First-principles data

gas-phase reaction Ir(C5Me5)(cod) → Ir(C5Me5) + cod, cod: 1,5-cyclooctadiene by a collision-limit estimate on ωB97M(2)//PBE0-D3(BJ) (remark: not checked against measurements) -> upper limit of log10 k∞ (k∞ in s⁻¹) at 200 °C -36.2, upper limit of log10 k∞ (k∞ in s⁻¹) at 300 °C -26.1, upper limit of log10 k∞ (k∞ in s⁻¹) at 400 °C -19.0
the gas-phase reaction ZrCl3(NHiPr) → ZrCl3 + NHiPr by a collision-limit estimate on CCSD(T)//PBE0-D3(BJ) (remark: not checked against measurements) -> upper limit of log10 k∞ (k∞ in s⁻¹) at 200 °C -25.2, upper limit of log10 k∞ (k∞ in s⁻¹) at 300 °C -17.4, upper limit of log10 k∞ (k∞ in s⁻¹) at 400 °C -11.8
gas-phase reaction SiH3(OSiMe3) → SiH3 + OSiMe3 by a collision-limit estimate on r2SCAN-D4//PBE0-D3(BJ) (remark: not checked against measurements) -> upper limit of log10 k∞ (k∞ in s⁻¹) at 200 °C -36.9, upper limit of log10 k∞ (k∞ in s⁻¹) at 300 °C -27.2, upper limit of log10 k∞ (k∞ in s⁻¹) at 400 °C -20.3
gas-phase reaction [LuF3]2 → 2 LuF3 by a collision-limit estimate on r2SCAN-D4//PBE0-D3(BJ) (remark: not checked against measurements) -> upper limit of log10 k∞ (k∞ in s⁻¹) at 200 °C -11.5, upper limit of log10 k∞ (k∞ in s⁻¹) at 300 °C -6.2, upper limit of log10 k∞ (k∞ in s⁻¹) at 400 °C -2.5